According to r2SCAN, NiPt9Ga2 (P4/mmm) has a hydrostatic bulk modulus of 232 GPa. According to r2SCAN, MgAgAu4Zn2 (R-3m, No. 166) has a nearest neighbours (Mg–Au) of 2.71 Å, a nearest neighbours (Au–Zn) of 2.75 Å and a nearest neighbours (Ag–Au) of 2.80 Å. According to r2SCAN+rVV10, Pb2Ti3O8 (C2/m, No. 12) has an elastic constant (C11) of 90.5 GPa, an elastic constant (C12) of 59.9 GPa, an elastic constant (C13) of 64.8 GPa, an elastic constant (C22) of 231 GPa, an elastic constant (C23) of 96.6 GPa and an elastic constant (C33) of 206 GPa. According to r2SCAN+rVV10, La5Y3Se8 (R-3m, No. 166) has a states at the Fermi level of 0.53 per eV per atom. According to r2SCAN, Mn2PtZn (F-43m) has a site moments (Pt) of 0.10 μB. At the r2SCAN+U shifted to the HSE06 gap level, Li5VO4F (Cc, No. 9) shows a refractive index at 589 nm (at 42° from a) of 1.70, a refractive index at 589 nm (along b) of 1.72 and a refractive index at 589 nm (at 29° from c) of 1.82. At the r2SCAN+rVV10 level, K2BaUSe4 (P2/m, No. 10) shows a field gradient Vzz (Ba) of -7.75 ×10²¹ V/m², a field gradient's asymmetry (Ba) of 0.84, a quadrupole coupling size (Ba) of 44.2 MHz and a highest NQR line (Ba) of 24.6 MHz. According to r2SCAN, HfPdZnAl (F-43m, No. 216) has an electrons per atom (filled shells, Al 3p) of 2.7 and a band centre from the Fermi level (filled shells, Al 3p) of -3.80 eV.